Computed values

Task: estimate the r²SCAN ΔSCF on r²SCAN+rVV10 geometries result for an O atom (in a molecule with no bond to the surface; bonded to H and P; donating an H bond to O; one of 2 alike) of intact adsorbed BuPO3H2 on α-cristobalite SiO2(101) surface with 2.4 OSi(CH3)3 and 2.4 OH groups per nm² (areal coverage of 0.61 per square nanometer) (remark: not checked against measurements; one of several forms of this termination).
Answer: core-level O 1s binding-energy shift (relative to O bonded to H and P in gaseous BuPO3H2) -1.69 eV, initial-state part of the O 1s shift (relative to O bonded to H and P in gaseous BuPO3H2) -0.56 eV and final-state (screening) part of the O 1s shift (relative to O bonded to H and P in gaseous BuPO3H2) -1.13 eV